Computed values

Within DFT (r2SCAN), GdNiP (space group P63/mmc) is found to have a density of 7.94 g/cc, a cohesive energy of the solid of 5.31 eV atom⁻¹ and a density of states at the Fermi energy of 0.37 per eV per atom. rubidium hexafluorotantalate(V) (RbTaF₆) (space group R3̄) was studied in DFT (r2SCAN), where its density equals 4.87 g/cc and its cohesive energy of the solid equals 5.27 eV atom⁻¹. Ba2LuTaO6 (space group P21/c) was studied in DFT (r2SCAN), where its formation energy equals -3.3 eV atom⁻¹. Within DFT (r2SCAN), In₃TaS₄ (space group I4̄3m) is found to have a density of 4.87 g/cc, an energy relative to competing phases of 187 meV atom⁻¹ and a cohesive energy of the solid of 4.04 eV atom⁻¹. Within DFT (r2SCAN), FeRh₂Se₄ (space group C2/m) is found to have a highest magnetic moment on any atom of 3.25 μ_B, a magnetisation μ0M of 0.00 T and a min(E_non-FM) − EFM of -52 meV per magnetic atom. Fe₉Ir₇ (space group Pm3̄m) was studied in DFT-PBE, where its highest magnetic moment on any atom equals 2.97 μ_B, its magnetisation μ0M equals 0.07 T, its unsigned degree of spin polarisation at EF equals 25 % and its min(E_non-FM) − EFM equals -96 meV per magnetic atom. Within DFT-PBE, Ta₄Te (space group P4/nmm) is found to have a total magnetic moment per atom of 0.0 Bohr magnetons per atom. Within r²SCAN+rVV10, KBiHfS₄ (space group Pmm2) is found to have a formation energy of -1.3 eV atom⁻¹.